compound & symmetry & system & measured & method & remark & result \\
\hline
ScCu$_{2}$Zn & No. 225 & - & - & r²SCAN & - & cell length a 6.138 angstrom; D$_{calc}$ 6.820 g/cm^3; mean nearest-neighbour distance 2.658 angstrom \\
Cu2CoS3 & Pmmn & -0.5% uniaxial strain along [001] & - & r²SCAN & - & cell length a 3.749 angstrom; b-axis length 11.23 angstrom; unit-cell edge length c 5.087 angstrom; D$_{calc}$ 4.375 g/cm^3; mean nearest-neighbour distance 2.147 angstrom; minimum first-shell distance around Cu 2.229 angstrom \\
In2Ga4SeS5 & Cm & - & - & r²SCAN+D3(BJ) & - & cell length a 19.13 angstrom; b-axis length 3.695 angstrom; unit-cell edge length c 9.103 angstrom; D$_{calc}$ 4.374 g/cm^3; mean nearest-neighbour distance 2.389 angstrom; angle between the a and c axes of the conventional cell 118.1 ° \\
Mo$_{2}$SSe$_{3}$ & No. 8 & external pressure of 1.5 GPa & - & r²SCAN+rVV10 & - & cell length a 11.74 angstrom; b-axis length 6.499 angstrom; unit-cell edge length c 8.534 angstrom; D$_{calc}$ 6.377 g/cm^3; mean nearest-neighbour distance 2.476 angstrom; minimum first-shell distance around Se 2.484 angstrom \\
PdN$_{2}$F$_{14}$ & No. 87 & +1.5% (001) biaxial strain & - & HSE06+D3 & - & cell length a 7.013 angstrom; unit-cell edge length c 9.104 angstrom; D$_{calc}$ 2.970 g/cm^3; mean nearest-neighbour distance 1.558 angstrom; minimum first-shell distance around Pd 1.907 angstrom; distance from Pd to its farthest first-shell neighbor 1.913 angstrom \\
Mn3Fe2Co3 & Pmm2 & - & - & PBEsol & doubtful & cell length a 2.445 angstrom; b-axis length 3.903 angstrom; unit-cell edge length c 8.503 angstrom; D$_{calc}$ 9.279 g/cm^3; mean nearest-neighbour distance 2.402 angstrom \\
Co$_{3}$Cu$_{3}$Sn$_{2}$ & No. 47 & -1% strain applied along the [010] axis & - & PBEsol & - & cell length a 3.772 angstrom; b-axis length 3.743 angstrom; unit-cell edge length c 7.271 angstrom; D$_{calc}$ 9.784 g/cm^3; mean nearest-neighbour distance 2.606 angstrom; minimum first-shell distance around Sn 2.605 angstrom \\
FePd4Ni4 & C2/m & - & - & PBEsol & - & cell length a 8.114 angstrom; b-axis length 3.732 angstrom; unit-cell edge length c 7.767 angstrom; D$_{calc}$ 10.56 g/cm^3; mean nearest-neighbour distance 2.535 angstrom; angle between the a and c axes of the conventional cell 106.8 ° \\
MAX-phase V$_{2}$GaC & - & +2% (0001) biaxial strain & unstrained V2GaC (MAX phase, P63/mmc): a = 2.93, c = 12.84 Å; unstrained V2GaC (P63/mmc): density = 6.39 g/cm³ (theoretical density from lattice parameters) & r²SCAN & - & cell length a 2.976 angstrom; unit-cell edge length c 12.59 angstrom; D$_{calc}$ 6.317 g/cm^3; mean nearest-neighbour distance 2.192 angstrom; minimum first-shell distance around Ga 2.694 angstrom; distance from Ga to its farthest first-shell neighbor 2.976 angstrom \\
TaCo$_{2}$Al$_{5}$ & No. 139 & external pressure of 3 GPa & - & r²SCAN & - & cell length a 3.870 angstrom; unit-cell edge length c 14.13 angstrom; D$_{calc}$ 6.808 g/cm^3; mean nearest-neighbour distance 2.461 angstrom; minimum first-shell distance around Ta 2.736 angstrom; distance from Ta to its farthest first-shell neighbor 2.840 angstrom \\
In$_{4}$BiS$_{3}$ & No. 139 & external pressure of 3 GPa & - & r²SCAN & - & cell length a 5.774 angstrom; unit-cell edge length c 11.28 angstrom; D$_{calc}$ 6.748 g/cm^3; mean nearest-neighbour distance 2.772 angstrom; minimum first-shell distance around In 2.670 angstrom; distance from In to its farthest first-shell neighbor 2.971 angstrom \\
Sr2Ca2Bi2Se & I4/mmm & at 1 GPa & - & r²SCAN & - & cell length a 5.316 angstrom; unit-cell edge length c 17.36 angstrom; D$_{calc}$ 5.094 g/cm^3; mean nearest-neighbour distance 2.972 angstrom; minimum first-shell distance around Sr 3.078 angstrom; distance from Sr to its farthest first-shell neighbor 3.335 angstrom \\
Nb$_{2}$WMo$_{4}$ & No. 42 & external pressure of 6 GPa & - & r²SCAN & - & cell length a 3.166 angstrom; b-axis length 4.488 angstrom; unit-cell edge length c 31.35 angstrom; D$_{calc}$ 11.23 g/cm^3; mean nearest-neighbour distance 2.719 angstrom; minimum first-shell distance around W 2.705 angstrom \\
PbGeAs$_{2}$ & No. 122 & external pressure of 2 GPa & - & r²SCAN & - & cell length a 6.994 angstrom; unit-cell edge length c 8.248 angstrom; D$_{calc}$ 7.073 g/cm^3; mean nearest-neighbour distance 2.556 angstrom; minimum first-shell distance around Ge 2.410 angstrom; distance from Ge to its farthest first-shell neighbor 2.410 angstrom \\
NaGeBiTe$_{3}$ & No. 156 & - & - & HSE06 & - & cell length a 4.357 angstrom; unit-cell edge length c 11.26 angstrom; D$_{calc}$ 6.165 g/cm^3; mean nearest-neighbour distance 3.068 angstrom; minimum first-shell distance around Ge 2.900 angstrom; distance from Ge to its farthest first-shell neighbor 3.189 angstrom \\
Y2Ni3MnGe4 & P-4m2 & - & - & PBEsol & - & cell length a 3.986 angstrom; unit-cell edge length c 9.890 angstrom; D$_{calc}$ 7.392 g/cm^3; mean nearest-neighbour distance 2.495 angstrom \\